r²SCAN run on Ag2InSbSe4 [Aem2, orthorhombic] finished: ΔE vs. I-4 order = -22.98 meV per atom
r2SCAN-L run on BiGa2AlN4 [Ama2, orthorhombic] (remark: doubtful: it includes the strain energy of another functional's geometry) finished: ΔE vs. I-4 order = 2.601 meV per atom
r2SCAN0 run on Cu2InBSe4 [Fmm2, orthorhombic] (remark: doubtful: it includes the strain energy of another functional's geometry) finished: ΔE vs. I-4 order = 4.248 meV per atom
r²SCAN run on Cd4SeSPo2 [Aem2] finished: ΔE vs. I-4 order = 1.356 meV per atom
GGA-PBEsol run on BaLaFeRuO6 [P-42c, tetragonal] (remark: doubtful) finished: ΔE vs. I-4 order = -6.374 meV per atom
vdW-DF-cx run on LiGaSnSe4 [Aem2, orthorhombic] (remark: doubtful: it includes the strain energy of another functional's geometry) finished: ΔE vs. I-4 order = 42.33 meV per atom
LDA run on Ag2CuNTe4 [P-421m, tetragonal] (remark: doubtful: it includes the strain energy of another functional's geometry) finished: ΔE vs. I-4 order = 3.766 meV per atom
vdW-DF3-opt1 run on AgCuZnSnSe4 [P1] (remark: doubtful: it includes the strain energy of another functional's geometry) finished: ΔE vs. I-4 order = -3.659 meV per atom
HSE run on Ag4Cl2IBr [Ama2, orthorhombic] finished: ΔE vs. I-4 order = 5.895 meV per atom
vdW-DF-cx run on MgCuAgI4 [Ama2, orthorhombic] (remark: doubtful: it includes the strain energy of another functional's geometry) finished: ΔE vs. I-4 order = 5.977 meV per atom
r2SCANh run on MgBeSnPbP4 [Aem2] (remark: doubtful: it includes the strain energy of another functional's geometry) finished: ΔE vs. I-4 order = 24.19 meV per atom
PET-OMAD-S (machine-learned potential) run on Hg2SnSiAs4 [Fmm2] finished: ΔE vs. I-4 order = 29.27 meV per atom
HSE run on CuAgAl2Te4 [Aem2, orthorhombic] (remark: doubtful: it includes the strain energy of another functional's geometry) finished: ΔE vs. I-4 order = 42.58 meV per atom
HSE run on InGa2AlSb4 [Fmm2, orthorhombic] (remark: doubtful: it includes the strain energy of another functional's geometry) finished: ΔE vs. I-4 order = 2.269 meV per atom
HSE run on Li2TlGaSe4 [Ama2, orthorhombic] (remark: doubtful: it includes the strain energy of another functional's geometry) finished: ΔE vs. I-4 order = 37.98 meV per atom
PBEsol+D3 run on Li2ZnGeS4 [Aem2, orthorhombic] (remark: doubtful: it includes the strain energy of another functional's geometry) finished: ΔE vs. I-4 order = 11.81 meV per atom
HSE run on AgLiIn2Te4 [Aem2, orthorhombic] (remark: doubtful: it includes the strain energy of another functional's geometry) finished: ΔE vs. I-4 order = 36.31 meV per atom
LDA run on Ag2CuPS4 [Ama2] (remark: doubtful: it includes the strain energy of another functional's geometry) finished: ΔE vs. I-4 order = 11.98 meV per atom
r2SCAN0 run on MgAl2Se4 [Aem2, orthorhombic] (remark: doubtful: it includes the strain energy of another functional's geometry) finished: ΔE vs. I-4 order = 21.57 meV per atom
PET-MAD-S 1.6 (machine-learned potential) run on Ag2InAsS4 [Ama2, orthorhombic] (remark: doubtful: the cells may differ in a second way, such as a distortion that only some of them made, so their differences needn't come from the stated change) finished: ΔE vs. I-4 order = -34.26 meV per atom
r²SCAN run on Ag2ZnCl4 [Ama2, orthorhombic] (remark: doubtful: it includes the strain energy of another functional's geometry) finished: ΔE vs. I-4 order = 36.88 meV per atom
PET-OMAD-S (machine-learned potential) run on BeZnGe2N4 [I-42m, tetragonal] finished: ΔE vs. I-4 order = -4.304 meV per atom
GGA-PBEsol run on MgCdSi2As4 [Aem2, orthorhombic] finished: ΔE vs. I-4 order = 46.55 meV per atom
GGA-PBEsol run on MgZn2HgSe4 [Fmm2, orthorhombic] finished: ΔE vs. I-4 order = 6.635 meV per atom